First-principles data

At the HSE06 level, an YFePdSi$_2$(100) slab (space group No. 119) (11.8 Å thick film) (remark: doubtful) shows a work function of 4.1 eV.

At the r²SCAN level, an YScGe$_2$(010) slab (space group No. 26) (5.6 Å thick film) shows a work function of 3.3 eV.

At the rev-vdW-DF2 level, a TiAgAl$_2$(110) slab (space group No. 99) (10.5 Å thick film) shows a work function of 4.3 eV.

At the HISS level, a Sc$_3$CoZn$_2$(110) slab (space group No. 123) (4.5 Å thick film) shows a work function of 3.8 eV.

At the GGA-PBEsol level, an In$_2$MnZr$_2$S$_6$(010) slab (space group No. 12) (16.3 Å thick film) (remark: not the ground state; doubtful) shows a work function of 4.8 eV.

According to TASK, a V$_7$Pt(100) slab (space group No. 139) (10.5 Å thick film) has a work function of 4.4 eV.

At the HSE12s level, a La$_3$CoAl$_3$Sn$_2$(10-10) slab (space group No. 189) (12.8 Å thick film) shows a work function of 3.1 eV.

At the HSE06 level, a (010)-cut slab of NbMo$_4$ (film thickness ~9 Å, {110}-oriented with respect to the parent cubic axes) shows a work function of 4.6 eV.

At the r²SCAN level, a Sb$_3$Te$_2$Se$_2$(010) slab (space group No. 12) (10.7 Å thick film) (remark: doubtful) shows a work function of 4.5 eV.

At the optB88-vdW level, a Ba$_4$PdAu(001) slab (space group No. 15) (9.5 Å thick film) shows a work function of 1.3 eV.

According to r²SCAN, a (100)-cut slab of MnNi$_4$Ge (around 11 Å in thickness, indices relative to the ordered structure's axes, outermost Ni exchanged for Au) has a work function of 4.9 eV.

At the r²SCAN level, a free-standing 2D crystal of Ta$_2$W$_3$S$_8$Se$_2$ (space group No. 8) (2 layers thick) (remark: doubtful) shows a work function of 5.6 eV.

At the TASK level, the (0001) surface of Ba6Sr8Ca (space group R-3) (8.5 Å film) shows a work function of 2.5 eV.

According to HSE06, a CaMg$_5$La$_2$(100) slab (space group No. 139) (7.4 Å thick film) has a work function of 3.1 eV.

According to GGA-PBEsol, the (110) surface of CdSn3Te4 (space group P4/mmm) (12.4 Å film) has a work function of 4.3 eV.

At the GGA-PBEsol level, a Se dopant on a Cl site ($\mathrm{Se_{Cl}}$) in a sheet of ZrBrCl (with 25% selenium) (remark: doubtful) shows a work function of 4.7 eV.

At the r²SCAN level, a Mo$_5$Ag(100) slab (space group No. 10) (10.7 Å thick film) shows a work function of 3.9 eV.

According to r²SCAN-L, a CoNiInSb(100) slab (space group No. 4) (14.6 Å thick film) has a work function of 4.4 eV.

According to r²SCAN+SOC, the (001) surface of BaPdZn2 (space group Cmcm) (15.1 Å film) has a work function of 3.4 eV.

According to BLYP, a Ba$_2$Ga$_3$Si(11-20) slab (space group No. 187) (6.5 Å thick film) has a work function of 2.2 eV.

At the HSE06 level, a MgFe$_4$Sn$_6$(001) slab (space group No. 121) (9.5 Å thick film) shows a work function of 4.4 eV.

According to GGA-PBEsol, a (110)-cut slab of ZnAl$_3$ (approximately 8 Å thick, {100} in cubic notation, with gallium replacing the outermost aluminum) has a work function of 4.5 eV.

At the r²SCAN+rVV10 level, a CoRhAs$_2$(010) slab (space group No. 11) (5.3 Å thick film) shows a work function of 5.0 eV.

According to GGA-PBEsol, the (100) surface of LaBi3 (space group I4/mmm) (9.4 Å film) has a work function of 3.6 eV.